With rev-vdW-DF2, we obtain for SnGe$_2$Sb$_2$Se$_6$ in No. 160 an E$_f$ of -0.27 eV atom⁻¹.
With MS2, we obtain for Ru$_2$CoNiAl$_4$ in No. 166 (remark: doubtful: it includes the strain energy of another functional's geometry) an E$_f$ of -0.69 eV atom⁻¹.
Calculations on InNaO in P-42m with DFT-LDA (remark: doubtful: it includes the strain energy of another functional's geometry) yield an E$_f$ of -0.89 eV atom⁻¹.
Calculations on Sr$_3$ReH$_7$ in No. 194 with DFT (PBEsol) yield an E$_f$ of -0.47 eV atom⁻¹.